DFT results

| Crystal | Symmetry | System | Theory | Remark | Result |
|---|---|---|---|---|---|
| (101̄1) YCr₆Ge₆ surface | P6/mmm | t_film = 7.7 Å | r²SCAN | doubtful | electronic DOS in a window of about ±0.2 eV centered on the Fermi energy 0.528 states/eV per atom; spin polarization near the Fermi level -8.40 %; largest local magnetic moment (spin contribution) 3.312 Bohr magnetons |
| (100) Fe₅B₂ surface | Cmmm | t_film = 4.3 Å | r²SCAN | - | electronic DOS in a window of about ±0.2 eV centered on the Fermi energy 0.703 states/eV per atom; spin polarization near the Fermi level -50.83 %; largest local magnetic moment (spin contribution) 3.249 Bohr magnetons |
| LaCN₂F | - | (110) film, around 13 Å in thickness, indices relative to the ordered structure's axes, outermost F exchanged for H | HSE | - | calculated E_gap 3.97 eV |
| PtAu2 | P-3m1 | (10-11) surface, 11.6 Å film | GGA-PBEsol | - | E_surf 1.59 J/m² |
| RbAlSbH | R3m | (11-20) surface, 4.4 Å film | GGA-PBEsol | - | E_surf 0.38 J/m² |
| (100) FeCoPt₄Ni₂ surface | I4/mmm | t_film = 7.6 Å | HSE12s | - | calculated E_gap 0.00 eV |
| Ca3Ag3As2P | P-62m | - | DFT-LDA | doubtful: it includes the strain energy of another functional's geometry | enthalpy of mixing ΔH_mix from the P6̄2m end members CaAgAs and CaAgP 4.757 meV per atom |
| V4AuAsN2 | P-6m2 | - | GGA-PBEsol | without LO-TO splitting | maximum zone-center phonon frequency (no LO-TO splitting) 620 cm⁻¹ |
| RuAl₂ | I4/mmm | substitutional Pd on the Ru site, site fraction 1/16 | HSE | - | substitution energy 1.10 eV |
| Pd₂AgCuIn | R3m | neutral Ag monovacancy, 35-atom host supercell, chemical potentials taken from the elemental phases | GGA-PBEsol | - | ΔEf 1.47 eV |
| Cd₂SnBr₆ | C2/m | substitutional In on the Cd site, site fraction 1/8 | HSE06+D3(BJ) | - | substitution energy 1.04 eV |
| (101̄0) YPd₂Si surface | P6₃/mmc | t_film = 11.0 Å | HSE | - | calculated E_gap 0.00 eV |